Simulation summary

formula, symmetry, case, functional, remark, result
Co_2 on bare Si(100)-p(2×2) with tilted (buckled) dimers, -, -, r²SCAN+rVV10, "this method missed its lab check; reactions weren't searched for, so a lower one may exist", energy of the surface-bond-breaking configuration relative to the lowest-energy intact configuration -1.98 eV
diamond-cubic Ge, -, "Al–As defect pair (AlGe–AsGe), at the measured lattice, charge 0, C3v symmetry, local vibrational mode: the highest of 2, 2-fold degenerate", HSE06, -, harmonic frequency calculated in the 64-atom host supercell with one k-point 388 cm^-1
a Si dangling bond (backed by three N) with added NH2 near the interface of Si3N4 on the polar faces of GaN, -, "1.0 Å into the amorphous Si3N4 from interface 2, the N face, (000-1), of GaN against Si3N4", r²SCAN, one site in one model; one charge is only metastable; the glass itself may hold the carrier; a lower structure may be missing; the carrier is trapped on other atoms nearby; the same calculation in HSE06 missed its lab check, "ε(+1/0) − E_VBM, GaN 0.34 eV"
gas-phase dissociative electron attachment e⁻ + As(NH2)(OtBu)2 → As(OtBu)2⁻ + NH2, -, -, r²SCAN-D4//ωB97X-D3(BJ), not checked against measurements, reaction threshold energy from thermochemistry at 0 K 1.96 eV
gas-phase abstraction Rh(EtCp)(CO)2 + Cl → Rh(cyclo[C(CH2CH2)CHCHCHCH])(CO)2 + HCl, -, -, ωB97X-D3(BJ), -, "C–H bond distance (reacting bond, first reactant) 1.10 Å; Mayer bond order (MBO) of the reactive C–H bond in the first reactant 0.97; Hirshfeld charge of Rh in the first reactant 0.21 e; Hirshfeld charge q(C) at the first reactant's reaction site -0.12 e"
monoclinic HfO2, P21/c, "Ti on Hf's site next to interstitial O, charge +1, spin 1/2, about C1 symmetry, nucleus: Hf with 8 O at 2.08 to 2.35 Å, 2.17 Å from the atom with the most spin", r²SCAN on HSE06 geometries, -, spin density integrated over the atom's Voronoi cell -0.012 electrons
amorphous InGaO_x (In/Ga = 1/2), -, "O atom (bonded to 1 In and 2 Ga; 3.51 Å from the defect) at interstitial H (charge -1; as a hydroxyl; nearest metals Ga at 2.4 Å, Ga at 2.5 Å, Ga at 2.8 Å, In at 2.9 Å and In at 3.2 Å)", r²SCAN, "not checked against measurements; a learned potential made the glass; metals trap two of the electrons, and in HSE06 such forms are almost never as stable as charge +1; includes a lasting rearrangement of the glass; without the cell's charged background, about 0.2 eV higher per unit of positive charge; with the core hole its sign may differ", initial-state O 1s core-level binding energy shift relative to the O average in the defect-free film -0.76 eV; defect-induced initial-state shift in the O 1s binding energy of the same atom -0.95 eV
"OH-terminated α-cristobalite SiO2(101), 4.9 single SiOH/nm²", -, "reaction O-WCl4* + H2S → O-WCl3(SH)* + HCl (co-reactant's ligand exchange; following O-H* + WCl5 → O-WCl4* + HCl; the grafted W is bonded to one O and one OH of the surface), 1.63 nm² cell", transition-state theory on HSE06-D3(BJ)//r²SCAN+rVV10, r2SCAN+rVV10 missed its lab check on barriers; the products lie above the transition state; the saddle may be that of another motion, "log₁₀ of the first-order rate constant for reaction from the adsorbed state, in s⁻¹, at 400 °C 7.6"
hydrogen-covered In0.25Ga0.75N(0001), -, "reaction H* + H* → H2(g) (recombinative desorption) at two neighbouring top atoms (Ga-H and Ga-H), H on three top atoms in four, 1.11 nm² cell", RPBE//r²SCAN+rVV10, r2SCAN+rVV10 missed its lab check on barriers; one random arrangement of the alloy, reaction barrier 2.16 eV; reverse barrier from the adsorbed products 0.30 eV
cubic HfN (hafnium nitride), "Fm-3m, No. 225", "one He atom captured by the Hf monovacancy, He next to 6 N, including the vacancy's formation, He taken from He gas, removed Hf referred to the pure element", RPBE on rescaled r²SCAN geometries, not checked against measurements, heat of solution without zero-point correction 2.01 eV; heat of solution with the ZPE correction calculated in r2SCAN 2.10 eV
reaction of WO(CH3O)F3 with CH3OH to form WO(CH3O)2F2 and HF in the gas phase, -, -, ωB97M-V//ωB97X-D3(BJ), this method missed its lab check on transition metals' reaction enthalpies, enthalpy of reaction at 298 K 11.8 kJ mol⁻¹; molar Gibbs energy change on reaction at 100 °C and a pressure of 1 bar 21.1 kJ mol⁻¹; molar Gibbs energy change on reaction at 200 °C and a pressure of 1 bar 23.7 kJ mol⁻¹; molar Gibbs energy change on reaction at 300 °C and a pressure of 1 bar 26.2 kJ mol⁻¹; molar Gibbs energy change on reaction at 400 °C and a pressure of 1 bar 28.6 kJ mol⁻¹
the reaction CH3C* + O* → CH2C* + OH* on Ir(100), -, -, r²SCAN+rVV10//rev-vdW-DF2, not checked against measurements, reaction energy with each species adsorbed separately -0.02 eV
antiferroelectric PbZrO3, -, Co replacing Zr (CoZr), r²SCAN, this charge state isn't settled, minimum Co–O interatomic distance in charge state +6 1.84 Å; displacement of Co from the lattice site in charge state +6 0.23 Å; minimum Co–O interatomic distance in charge state +1 1.75 Å; displacement of Co from the lattice site in charge state +1 0.11 Å; minimum Co–O interatomic distance in charge state 0 1.87 Å; displacement of Co from the lattice site in charge state 0 0.08 Å
pristine NiSi(010) in the Pnma setting with b as the smallest lattice parameter, -, "Cl atom (bonded to Ge, and to Ni of the surface; one of 2 alike) of intact adsorbed GeCl4, coverage 0.89 per nm²", RPBE ΔSCF on r²SCAN+rVV10 geometries, "not checked against measurements; the thin slab distorts; the surface is metastable, as it has a lower form; partly dissociated, with a bond stretched by over 18%; at best metastable, as a reacted form is lower", "Cl 2p3/2 BE shift (after adding the work function of the surface without adsorbates, reference: Cl attached to Ge in GeCl4 vapor) -3.93 eV"
wurtzite AlN, "P6_3mc, No. 186", "Zn replacing Al (ZnAl), charge +1, spin 1, about Cs symmetry, nucleus: N with 3 Al at 1.86 to 1.91 Å and 1 Zn at 1.92 Å, 3.27 Å from the atom with the most spin, mean of 2 alike", r²SCAN on HSE06 geometries, -, e²Qq/h (¹⁴N) 1.57 MHz; spin density integrated over the atom's Voronoi cell 0.172 electrons
N3≡Ga• dangling bond near the Si3N4/Al0.25Ga0.75N polar-face interfaces, -, "0.6 Å into the Al0.25Ga0.75N from interface 1, the metal face, (0001), of Al0.25Ga0.75N against Si3N4, total charge 0, reaction: Ga• + H2 → Ga-H + H", HISS, one path at one site in one model; an end point may not be fully relaxed; not checked against measurements, "ΔE(∞), reactants and products each at infinite separation 0.95 eV"
reaction Ru(dmbd)(CO)3* → Ru(CO)3* + dmbd* on Ru(10-15) precovered with 1.2 dmbd per nm², -, "1.69 nm² cell, dmbd: 2,3-dimethylbutadiene", harmonic transition-state theory on rev-vdW-DF2, "this method missed its lab check on clean surfaces' barriers; an adsorbed state may be short-lived; may be too fast, as any rise to the separated fragments isn't counted", log₁₀ of the forward rate constant kf (s⁻¹) at 200 °C 8.9; log₁₀ of the forward rate constant kf (s⁻¹) at 300 °C 9.5; log₁₀ of the forward rate constant kf (s⁻¹) at 400 °C 9.9
β-Ga2O3 (010) surface without adsorbates, -, "surface Ga atom (bonded to 5 O; 1.7 Å below the adsorbate-free surface's top heavy atom) beside reacted AlEt3 (split into C4H10Al (on Ga and O) and C2H5 (on Ga)), coverage 0.73 per nm²", PBEsol ΔSCF on r²SCAN+rVV10 geometries, "its lab check passed, but had no case like this; the surface is metastable, as it has a lower form; its calibration, in a metal, may not carry over; other products may be lower", "Ga 2p3/2 core-level binding energy (CLBE, from the surface's pre-adsorption vacuum level, aligned to one measured peak) 1123.29 eV"
β-Si3N4 (0001) slab with 6.0 surface NH2 and 6.0 surface NH per square nanometer, -, "etch step (*N)2SiF2 + HF(g) + H2O(g) → (*N)SiF3 + *NH + H2O(g) (HF breaking the Si-N back bond, with H2O as the proton's relay; once the site has reacted with 1 HF; the site also has a dative bond to *NH2), 1.50 nm² cell", rev-vdW-DF2//r²SCAN+rVV10, not checked against measurements; a proton is already shared or passed in the adsorbed state, E_coads of both molecules before reaction (negative if bound) -1.34 eV
"XeF2 adsorbed on GaN(0001), with OH on three in four of the top Ga atoms and H2O on the rest", -, "coverage 0.95 per nm², reacted: split into Xe (unbound) and 2 × F (on Ga), 2 Xe-F bonds opened", rev-vdW-DF2//r²SCAN+rVV10, "not checked against measurements; the slab has an unscreened polarization field; the surface is metastable, as it has a lower form; other products may be lower", reactive adsorption energy relative to the gas-phase molecule (negative = exothermic) -0.56 eV
alpha-Al2O3, -, "Ge–Ge defect pair (GeAl–GeAl), charge +1, spin 1/2, about C3 symmetry, nucleus: O with 4 Al at 1.85 to 1.98 Å, 4.14 Å from the atom with the most spin, mean of 3 alike", PBEsol on HSE06 geometries, this charge is never the stable one, ¹⁷O Fermi contact term -5.51 MHz; ¹⁷O anisotropic hfi parameter (A∥ − a)/2 -0.81 MHz; eQV_zz/h at the ¹⁷O nucleus 2.09 MHz; spin density integrated over the atom's Voronoi cell 0.005 electrons
gas-phase ligand exchange Mo((CH3)3CN)2Cl2 + SiH3N(CH3)2 → Mo((CH3)3CN)2(N(CH3)2)Cl + SiH3Cl, -, -, ωB97X-D3(BJ), -, newly formed Mo–N bond distance in product 1 1.93 Å; first-product Mayer bond order for the newly created Mo–N bond 0.91; partial atomic charge (Hirshfeld) on Mo in product 1 0.72 e; r(Si–Cl) for the bond formed in the second product 2.05 Å; BO_Mayer(Si–Cl) of the new bond in product 2 1.13; Hirshfeld charge at the Si center of the second product 0.34 e
trigonal V2N (vanadium nitride), "P-31m, No. 162", "interstitial O (O_i) diffusion, in the fastest direction, within the (001) plane, under 1 bar of O2, as if the solution stayed dilute and no compound formed", r²SCAN + harmonic transition-state theory, "not checked against measurements; one saddle of the network is mostly a move of host atoms, with an assumed prefactor; beyond the dilute limit, so only a formal value", log₁₀ of the permeability Φ (atoms m⁻¹ s⁻¹) at 100 °C 28.1; log₁₀ of the permeability Φ (atoms m⁻¹ s⁻¹) at 400 °C 23.2; log₁₀ of the permeability Φ (atoms m⁻¹ s⁻¹) at 800 °C 21.0
an extra Ga atom in amorphous La2Si2O7, -, "charge +3, mean over cells", DD-PBE0 on r²SCAN geometries, not checked against measurements; a learned potential made the glass; a lower path may be missing, migration barrier over 10 Å from the lowest-energy site 3.40 eV